DFT results

1. tetragonal LaRuGe [P4/nmm]: DFT-r2SCAN rms atomic displacement of lanthanum per Cartesian direction at 0 K 0.037 angstrom, rms atomic displacement of ruthenium per Cartesian direction at 0 K 0.036 angstrom, rms atomic displacement of germanium per Cartesian direction at 0 K 0.040 angstrom